AgMg2Y3 [P4/mmm] by DFT-r2SCAN => average Bader volume per Y atom 21.4 Å³, average Bader volume per Mg atom 29.6 Å³, average Bader volume per Ag atom 34.4 Å³
AgNi2Y6 [Immm] by DFT-r2SCAN => L* (CIELAB colour) 79, a* (CIELAB colour) 1, CIELAB b* 3, chroma C* 3
RaLi2P2 [I4/mmm] by DFT-r2SCAN => valence-band hole effective mass within the ab plane 1.2 m0, hole effective mass along [001] 0.34 m0
PbHgNa2 [F-43m] by DFT-r2SCAN => average Bader volume per Na atom 10.4 Å³, average Bader volume per Hg atom 37.5 Å³, average Bader volume per Pb atom 41.5 Å³